a collision-limit estimate on PBE0-D3(BJ) run on the gas-phase reaction InCl2(NC4H8) → InCl2 + NC4H8, NC4H8: pyrrolidino (remark: not checked against measurements) finished: upper bound on log10(k∞/s⁻¹) at 200 °C = -3.6, upper bound on log10(k∞/s⁻¹) at 300 °C = 0.5, upper bound on log10(k∞/s⁻¹) at 400 °C = 3.3